Compound	Symmetry	System	Functional	Remark	Result	observed
KLaSn$_{2}$O$_{6}$	P4/mmm	-	PBE+D3	doubtful	hole conductivity effective mass (directional harmonic mean) 2.440 mₑ	-
InGaO3	R32	-	PBE	doubtful	hole conductivity effective mass (directional harmonic mean) 2.168 mₑ	-
WMoS3Se	P3m1	-1.2% biaxial strain in the (0001) plane	PBE+D3(BJ)	-	hole conductivity effective mass (directional harmonic mean) 0.802 mₑ; strain energy per atom 4.828 meV/atom; average in-plane stress (σ$_{xx}$ + σ$_{yy}$)/2 (tensile > 0) -3.465 GPa	-
Li2TiSiO5	P4/nmm	+0.75% biaxial strain in the (001) plane	PBE	-	hole conductivity effective mass (directional harmonic mean) 1.570 mₑ; strain energy per atom 0.728 meV/atom; average in-plane stress (σ$_{xx}$ + σ$_{yy}$)/2 (tensile > 0) 1.480 GPa	-
tetragonal barium titanate	-	+0.5% axial strain in the [001] direction	PBE	doubtful	hole conductivity effective mass (directional harmonic mean) 1.285 mₑ	-
rh-indium oxide	-	-	mBJ	doubtful	hole conductivity effective mass (directional harmonic mean) 2.093 mₑ	-
scheelite-type sodium perrhenate	-	-	PBE	doubtful	hole conductivity effective mass (directional harmonic mean) 4.083 mₑ	-
SnSSe	-	freestanding sheet, uniaxial ΔL/L$_{0}$ = +1.5% along the in-plane direction orthogonal to a shortest lattice vector	MS2	-	hole conductivity effective mass (directional harmonic mean) 0.399 mₑ	-
ordered Cd$_{0.25}$Mg$_{0.75}$S$_{0.75}$Te$_{0.25}$	P3m1	-1% biaxial strain parallel to (0001)	LDA	-	hole conductivity effective mass (directional harmonic mean) 0.404 mₑ	-
ZrTi3O8	Cm	-3% biaxial strain in the (100) plane, other dimensions held	revPBE	doubtful	hole conductivity effective mass (directional harmonic mean) 2.453 mₑ	-
wurtzite ZnSe	P63mc	-0.75% biaxial strain in the (0001) plane	LDA	-	hole conductivity effective mass (directional harmonic mean) 0.235 mₑ	unstrained ZnSe (F-43m): hole mass 0.6 m_e (density-of-states)
ordered Ba$_{0.5}$Ca$_{0.5}$ZrO$_{3}$	P4/mmm	-	PBEsol	doubtful	hole conductivity effective mass (directional harmonic mean) 1.203 mₑ	-
ordered Sc$_{0.5}$In$_{0.5}$N	C2/m	+0.8% biaxial strain parallel to (001)	PBEsol	doubtful	hole conductivity effective mass (directional harmonic mean) 0.560 mₑ	-
Sc$_{2}$YInN$_{4}$	Pmm2	-	PW91	-	hole conductivity effective mass (directional harmonic mean) 0.379 mₑ	-
Ga2AlN3	P3m1	at 3 GPa	GLLB-SC	-	hole conductivity effective mass (directional harmonic mean) 0.655 mₑ	-
BaLaBiH$_{8}$	C2	-	PBEsol+D3(BJ)	-	hole conductivity effective mass (directional harmonic mean) 0.368 mₑ	-
ordered In$_{0.5}$Al$_{0.5}$Sb$_{0.25}$P$_{0.25}$As$_{0.5}$	P1	P1-type order, 67% pairs of dissimilar atoms	r2SCAN+D3(BJ)	-	hole conductivity effective mass (directional harmonic mean) 0.398 mₑ	-
HfZrGe2O8	I-4	+2.25% biaxial strain in the (100) plane	PBEsol	-	hole conductivity effective mass (directional harmonic mean) 1.257 mₑ; strain energy per atom 11.69 meV/atom; average in-plane stress (σ$_{xx}$ + σ$_{yy}$)/2 (tensile > 0) 7.771 GPa	-
pyrophanite (manganese titanate)	R$\bar{3}$	-	PBEsol+U	doubtful	hole conductivity effective mass (directional harmonic mean) 2.645 mₑ	-
ordered LiTa$_{0.5}$Nb$_{0.5}$O$_{3}$	R3	-1% biaxial strain parallel to (0001)	PBEsol	-	hole conductivity effective mass (directional harmonic mean) 1.843 mₑ	-
AlB3N4	Imm2	at 6 GPa	GLLB-SC	doubtful	hole conductivity effective mass (directional harmonic mean) 1.298 mₑ	-
GaNbC2	P63mc	-	r2SCAN+rVV10	-	hole conductivity effective mass (directional harmonic mean) 0.731 mₑ	-
AgAlSSe	Cc	-	mBJ	-	hole conductivity effective mass (directional harmonic mean) 0.879 mₑ	-
LiCH$_{3}$S$_{3}$	Pna2$_{1}$	-	r2SCAN+D3(BJ)	doubtful	hole conductivity effective mass (directional harmonic mean) 3.017 mₑ	-
Al5As4Sb	R3m	-	PBEsol	-	hole conductivity effective mass (directional harmonic mean) 0.254 mₑ	-
ordered Hf$_{0.5}$Ti$_{0.5}$SiO$_{4}$	I$\bar{4}$m2	+1.2% biaxial strain parallel to (001)	PBE	-	hole conductivity effective mass (directional harmonic mean) 2.198 mₑ; average in-plane stress (σ$_{xx}$ + σ$_{yy}$)/2 (tensile > 0) 3.879 GPa	-
CdZn4S5	I-4m2	-	PBEsol	-	hole conductivity effective mass (directional harmonic mean) 0.349 mₑ	-
GaB$_{2}$N$_{2}$P	Cm	under an applied pressure of 15 GPa	GLLB-SC	doubtful	hole conductivity effective mass (directional harmonic mean) 0.528 mₑ	-
Ti$_{3}$Si$_{3}$N$_{8}$	P$\bar{6}$	-	PBE	-	hole conductivity effective mass (directional harmonic mean) 1.832 mₑ	-
Pb$_{3}$ZnS$_{2}$Se$_{2}$	I4/mmm	-	PBE	doubtful: the gap is so narrow that the bands may be inverted	hole conductivity effective mass (directional harmonic mean) 0.167 mₑ	-
In3Ga2Al2P7	R3m	+2.4% biaxial strain in the (10-10) plane, other dimensions held	LDA	-	hole conductivity effective mass (directional harmonic mean) 0.192 mₑ; strain energy per atom 14.20 meV/atom; average in-plane stress (σ$_{xx}$ + σ$_{yy}$)/2 (tensile > 0) 4.173 GPa	-
AgNO2	Imm2	+2.4% uniaxial strain along [100]	r2SCAN+D4	-	hole conductivity effective mass (directional harmonic mean) 1.677 mₑ; strain energy per atom 0.152 meV/atom; stress along the uniaxial loading direction (positive for tension) 0.408 GPa	-